Computed values

1. tetragonal NaBaPoBr [P4/nmm, #129], (101) slab: DFT (r2SCAN) (remark: perhaps lowered by a distortion) surface energy 0.24 J/m²